Computed values

Formula & Case & Method & Remark & Result \\
\hline
an extra N atom in amorphous W4N & in one cell, at the most stable site, with nearby atoms W 2.03, W 2.04, W 2.05, W 2.05, W 2.16 Å away & DFT (r2SCAN) & a learned potential made the glass & frequency of the lowest of three localized N vibrations with the host held fixed 507 cm-1; frequency of the second-lowest of the three nitrogen vibrational modes with the host held fixed 580 cm-1; ν_max of the three N modes (host fixed) 700 cm-1 \\
transition state for N diffusion into Si-terminated ZrSi2(021) & axes c < a < b, the most weakly bound atom of an adsorbed layer of 9.8 N atoms/nm² (6 per cell), with the others left on the surface, between its most stable site up to 2.58 Å deep and that 2.58 to 5.16 Å deep & rev-vdW-DF2 & the layer reconstructs the surface, and other reconstructions may be lower & lower of the two N vibrational frequencies perpendicular to the path (host atoms fixed) 399 cm-1; frozen-host vibration frequency of the nitrogen atom for the harder of its two modes transverse to the path 674 cm-1 \\
transition state for diffusion of N into the Mo/Si-terminated tetragonal MoSi2(110) surface & 9.3 N nm⁻² adsorbed layer with 5 atoms per cell, most weakly bound atom, between its lowest-energy site at depth 0 to 2.15 Å and that at depth 2.15 to 4.3 Å, other atoms of the layer left on the surface & rev-vdW-DF2 & the layer reconstructs the surface, and other reconstructions may be lower & lower of the two N vibrational frequencies perpendicular to the path (host atoms fixed) 370 cm-1; frozen-host vibration frequency of the nitrogen atom for the harder of its two modes transverse to the path 861 cm-1 \\
transition state for N diffusion into Si-terminated NbSi2(10-12) & N coverage 4.9 nm⁻² (5 per cell), least strongly bound atom between its lowest-energy surface and subsurface (depth ≤ 2.15 Å) sites, others stay on the surface & rev-vdW-DF2 & - & lower of the two N vibrational frequencies perpendicular to the path (host atoms fixed) 284 cm-1; frozen-host vibration frequency of the nitrogen atom for the harder of its two modes transverse to the path 838 cm-1 \\
first-order saddle point for N diffusion into the stepped Ru(10-15) surface & 4.9 N nm⁻² adsorbed layer with 5 atoms per cell, most weakly bound atom, between its lowest-energy site at depth 0 to 2.15 Å and that at depth 2.15 to 4.3 Å, other atoms of the layer left on the surface & rev-vdW-DF2 & - & lower of the two N vibrational frequencies perpendicular to the path (host atoms fixed) 679 cm-1; frozen-host vibration frequency of the nitrogen atom for the harder of its two modes transverse to the path 805 cm-1 \\
the transition state for diffusion of N into the W(100) surface & 1.2 N atoms/nm², between its most stable site up to 2.15 Å deep and that 2.15 to 4.3 Å deep & rev-vdW-DF2 & - & lower of the two N vibrational frequencies perpendicular to the path (host atoms fixed) 551 cm-1; frozen-host vibration frequency of the nitrogen atom for the harder of its two modes transverse to the path 762 cm-1 \\